DFT results

A Tc substitutional on Ga in wurtzite GaN (P6₃mc, No. 186) (charge +1, spin 1/2, about Cs symmetry, nucleus: Tc with 4 N at 1.92 to 2.01 Å, part of the defect and with the most spin) was studied in DD-PBE0 on HSE06 geometries (remark: not checked against measurements), where its quadrupole coupling eQVzz/h of ⁹⁹Tc equals -45.6 MHz. A Tc-on-Ge substitution (Tc(Ge)) in rutile GeO2 (charge 0, spin 3/2, about D2h symmetry, nucleus: Tc with 6 O at 1.97 to 1.98 Å, part of the defect and with the most spin) was studied in PBEsol on HSE06 geometries (remark: not checked against measurements), where its quadrupole coupling eQVzz/h of ⁹⁹Tc equals -15.8 MHz.